DD-r2SCAN predicts that Ga on Al's site next to interstitial O in alpha-Al2O3 [R-3c] (in its lowest form at each charge) (remark: the supercell may bias an open shell's anisotropy; not checked against measurements) has a lowest principal elastic dipole moment at charge +1 and E<sub>F</sub> = E<sub>v</sub> (positive sign: defect expands the lattice) of 14.7 eV, an intermediate principal value of the elastic dipole tensor (positive = expansive) for charge state +1, Fermi level at the VBM of 17.5 eV and a largest principal value of the elastic dipole tensor in charge state +1 with the Fermi level at the VBM (positive for lattice expansion) of 30.3 eV.

DFT (r2SCAN) predicts that Mo<sub>i</sub> in 3C-silicon carbide (at the global minimum of its migration energy profile) (remark: not checked against measurements) has a lowest principal elastic dipole moment at charge +1 and E<sub>F</sub> = E<sub>v</sub> (positive sign: defect expands the lattice) of 22.1 eV, an intermediate principal value of the elastic dipole tensor (positive = expansive) for charge state +1, Fermi level at the VBM of 24.4 eV and a largest principal value of the elastic dipole tensor in charge state +1 with the Fermi level at the VBM (positive for lattice expansion) of 32.1 eV.

DD-r2SCAN gives the Ca<sub>Ga</sub>–Sn<sub>Ga</sub> complex in monoclinic gallium oxide (ground-state configuration in each charge state) (remark: the supercell may bias an open shell's anisotropy; not checked against measurements) a lowest principal elastic dipole moment at charge +1 and E<sub>F</sub> = E<sub>v</sub> (positive sign: defect expands the lattice) of 19.8 eV, an intermediate principal value of the elastic dipole tensor (positive = expansive) for charge state +1, Fermi level at the VBM of 23.3 eV and a largest principal value of the elastic dipole tensor in charge state +1 with the Fermi level at the VBM (positive for lattice expansion) of 27.4 eV.

DD-r2SCAN predicts that the Sr<sub>Hf</sub>–H<sub>i</sub> complex in orthorhombic HfO<sub>2</sub> (hafnium oxide) [Pca2<sub>1</sub>] (ground-state configuration in each charge state) (remark: not checked against measurements) has a lowest principal elastic dipole moment at charge -1 and E<sub>F</sub> = E<sub>v</sub> (positive sign: defect expands the lattice) of 16.3 eV, an intermediate principal value of the elastic dipole tensor (positive = expansive) for charge state -1, Fermi level at the VBM of 22.4 eV and a largest principal value of the elastic dipole tensor in charge state -1 with the Fermi level at the VBM (positive for lattice expansion) of 27.2 eV.